formula, space group, case, functional, remark, result
Hf₂TiGeO₈, "P2/m, no. 10", -, HSE, -, lattice parameter along the a axis 4.668 Å; unit-cell parameter b 3.073 Å; cell parameter along the c axis 9.339 Å
Co2AgAl, P-6m2, "(11-20) surface, 8.0 Å film", r²SCAN, -, net magnetization 0.83 μB/atom
Pt5Pd3, P4/mmm, "(110) surface, 9.8 Å film", r²SCAN, -, theoretical bandgap 0.00 eV
lanthanum rhodium arsenide (La₂RhAs₂), "P6₃/mmc, no. 194", "(11-20)-oriented surface, 8.5 Å thin film", GGA-PBEsol, -, specific surface energy 1.20 J/m²
intermetallic Ba₃Pd₂Ag₇, "R-3m, no. 166", -, PET-MAD-S 1.6 (machine-learned potential), without LO-TO splitting, highest-frequency Γ mode without LO–TO splitting 183 cm-1
intermetallic MnRuNiGa, "F-43m, no. 216", -, GGA-PBEsol, -, lattice parameter along the a axis 5.846 Å; volumetric mass density 9.457 g/cc; average nearest-neighbor distance 2.531 Å; Ru–neighbour distance averaged over the 8 closest atoms 2.531 Å
Ba5P4, Cmce, "(001) surface, 8.3 Å film", GGA-PBEsol, -, IP 2.22 eV
intermetallic Mg₂ScCu, "C2/m, no. 12", "cadmium dopant on a magnesium site (12-fold site), 1/16 substitution", r2SCAN+D3(BJ), doubtful: it includes the strain energy of another functional's geometry, substitution energy -0.44 eV
nickel indium tin selenide (Ni₃InSnSe₂), "R-3m, no. 166", "neutral tin on the nickel site, supercell size: 28 atoms", AM05, -, density of electronic states g(E) within roughly 0.4 eV on either side of the Fermi level 0.515 states/eV per atom
ordered PbSe₀.₆₂₅Te₀.₃₇₅, "R-3m, no. 166", "lithium dopant on a lead site (site 2 of 4), Li doping level: 12.5%", r2SCAN+rVV10, -, theoretical largest E_g near the Fermi energy 0.630 eV; theoretical E_LUMO − E_HOMO 0.000 eV
TiGa3O6, R3, -, MACE-MPA-0 (machine-learned potential), -, isotropic aggregate V_S 3.499 km s⁻¹; elastic-constant Debye temperature T_D 536.7 K
lanthanum bismuth oxide (La₃BiO₆), "R-3, no. 148", "phosphorus dopant on an oxygen site (site 2 of 2), 1/24 substitution", r²SCAN, -, net μ_spin per cell 1 μ_B; maximum site-projected spin moment 0.540 μ_B